DFT results

compound & space group & functional & result \\
\hline
Ti2Ta5W & C2 & SevenNet-l3i5 (machine-learned potential) & mean atomic volume 17.7 Å3/atom \\
In4NPAs2 & P3m1 & GGA-PBEsol & C33 129.2 GPa; C44 22.57 GPa; Voigt-Reuss-Hill Poisson ratio ν_VRH 0.333; empirical Vickers hardness estimate 3.773 GPa; polycrystalline longitudinal elastic wave velocity vl 4.202 km s⁻¹; isotropic aggregate VS 2.104 km s⁻¹ \\